Computed values

1. Rb2HgCdCl6 (I4/m): r2SCAN+rVV10 n(Rb 4p) per atom summed over filled states 6.0, VBM-referenced center of mass of the occupied Rb 4p partial DOS -8.95 eV, n(Hg 5d) per atom summed over filled states 10, VBM-referenced center of mass of the occupied Hg 5d partial DOS -5.43 eV, n(Cd 4d) per atom summed over filled states 10, VBM-referenced center of mass of the occupied Cd 4d partial DOS -7.04 eV